{"compound": "SrSi6N8", "space_group": "Imm2", "system": "at 300 K", "method": "r²SCAN", "median mean free path of heat-carrying phonons [nm]": 23, "median vg of heat-carrying phonons [km/s]": 4.0, "thermal-conductivity-weighted median phonon lifetime [ps]": 5.6}
{"compound": "Ba2CeSbO6", "space_group": "C2/m", "system": "at 300 K", "method": "r²SCAN+U", "median mean free path of heat-carrying phonons [nm]": 3.0, "median vg of heat-carrying phonons [km/s]": 2.2, "thermal-conductivity-weighted median phonon lifetime [ps]": 1.7}
{"compound": "Ga₄MnS₈Zn", "space_group": "C2", "system": "at 600 K", "method": "r²SCAN", "median mean free path of heat-carrying phonons [nm]": 58, "median vg of heat-carrying phonons [km/s]": 2.7, "thermal-conductivity-weighted median phonon lifetime [ps]": 21}
{"compound": "Cu₆S₈SiW", "space_group": "P6₃mc", "system": "at 600 K", "method": "r²SCAN", "median mean free path of heat-carrying phonons [nm]": 61, "median vg of heat-carrying phonons [km/s]": 2.2, "thermal-conductivity-weighted median phonon lifetime [ps]": 25}
{"compound": "GeNi₂SbTi₂", "space_group": "I-42d", "system": "at 300 K", "method": "r²SCAN", "median mean free path of heat-carrying phonons [nm]": 57, "median vg of heat-carrying phonons [km/s]": 3.1, "thermal-conductivity-weighted median phonon lifetime [ps]": 14}
{"compound": "magnesium tetraboride (MgB₄)", "space_group": "Pnma", "system": "at 300 K", "method": "r²SCAN", "median mean free path of heat-carrying phonons [nm]": 26, "median vg of heat-carrying phonons [km/s]": 6.4, "thermal-conductivity-weighted median phonon lifetime [ps]": 4.5}
{"compound": "europium dihydride (EuH₂)", "space_group": "Pnma", "system": "at 300 K", "method": "r²SCAN", "median mean free path of heat-carrying phonons [nm]": 32, "median vg of heat-carrying phonons [km/s]": 1.6, "thermal-conductivity-weighted median phonon lifetime [ps]": 20}
{"compound": "Ca₅FeO₆", "space_group": "C2/m", "system": "at 300 K", "method": "r²SCAN+U", "median mean free path of heat-carrying phonons [nm]": 41, "median vg of heat-carrying phonons [km/s]": 4.3, "thermal-conductivity-weighted median phonon lifetime [ps]": 8.3}
{"compound": "Cr₂S₄Zr", "space_group": "C2/m", "system": "at 600 K", "method": "r²SCAN", "median mean free path of heat-carrying phonons [nm]": 14, "median vg of heat-carrying phonons [km/s]": 3.2, "thermal-conductivity-weighted median phonon lifetime [ps]": 3.9}
{"compound": "Bi₂Ca₄Te", "space_group": "I-42d", "system": "at 300 K", "method": "r²SCAN+rVV10", "median mean free path of heat-carrying phonons [nm]": 29, "median vg of heat-carrying phonons [km/s]": 1.9, "thermal-conductivity-weighted median phonon lifetime [ps]": 13}
{"compound": "HfTi3O8", "space_group": "P-1", "system": "at 300 K", "method": "r²SCAN", "median mean free path of heat-carrying phonons [nm]": 12, "median vg of heat-carrying phonons [km/s]": 3.3, "thermal-conductivity-weighted median phonon lifetime [ps]": 3.6}
{"compound": "Ba2CaTeO6", "space_group": "Fm-3m", "system": "at 300 K", "method": "r²SCAN", "median mean free path of heat-carrying phonons [nm]": 8.0, "median vg of heat-carrying phonons [km/s]": 2.8, "thermal-conductivity-weighted median phonon lifetime [ps]": 3.1}